Task: estimate the one-shot HSE06 on r²SCAN+rVV10 orbitals and geometries result for a free-standing HfO$_2$ slab (parent phase: polar orthorhombic Pca21, orientation: (001), cation layers: 6) (polar axis along c, 1×2 cell, OH⁻ added to the positive face and H⁺ to the negative face, 2 of each per 52 Å² cell) (remark: not checked against measurements).
Answer: surface energy γ (mean of both faces, relative to the crystal and free H2O at 0 K) 1.19 J m-2, relative energy ΔE taking the bulk m-phase (P21/c) and isolated H$_2$O at 0 K as zero 395.5 meV per cation and parent-crystal ΔE vs. bulk monoclinic (P21/c) 71.9 meV per cation

Q: What does optB88-vdW//rev-vdW-DF2 give for the reaction HCOOH* → HCO* + OH* on Ru(0001) precovered with 1.3 (EtCp) per nm² (surface cell area 1.59 nm²) (remark: the same calculation in rev-vdW-DF2 missed its lab check on clean surfaces' barriers; an adsorbed state may be short-lived)?
A: The reverse activation energy relative to the separately adsorbed products is 0.80 eV.

Task: estimate the optB88-vdW//rev-vdW-DF2 result for Al(CH2CHCH2)(C2H5)2 adsorbed on Al/Ir-terminated IrAl(110) (remark: the same calculation in rev-vdW-DF2 missed its lab check on binding energies).
Answer: adsorption free energy in the harmonic approximation at 200 °C and 10 Pa -1.17 eV, adsorption free energy in the harmonic approximation at 300 °C and 10 Pa -0.84 eV and adsorption free energy in the harmonic approximation at 400 °C and 10 Pa -0.51 eV

Q: What does ωB97M-V/SMD//B3LYP-D4 give for the second transition state (TS2) on the pathway in which OH⁻ attacks GeH(SiH$_3$)(OH)-SiH$_3$ (a cluster representing SiGe) in water and breaks its Ge–Si bond (3 further explicit waters, etchant at 1 mol/L, associative path; at this point: Ge-Si breaks)?
A: The WBI(Ge–Si_leaving) is 0.12, the intrinsic atomic orbital (IAO) charge on the Ge center is 0.96 e and the leaving-silicon IAO charge is -0.29 e.